DFT results

We ran PBEsol on Rb₃TaTeSePo₂ (Cm) and found that its average electron effective mass is 0.91 m_0. When SrZnSb (C2/m) is calculated with PBEsol, the average electron effective mass is 0.34 m_0.